Simulation summary

DFT (PBEsol) predicts that Fe6Co2NiPd3 in C2/m has an E_mix (ref. Fe2NiPd and Fe2CoPd, both Cmmm) of 1.911 meV/atom, a νH of 0.324, a polycrystalline longitudinal sound velocity of 5.782 km s⁻¹, an aggregate shear-wave velocity VS of 2.953 km s⁻¹ and a ΘD (elastic) of 429.4 K.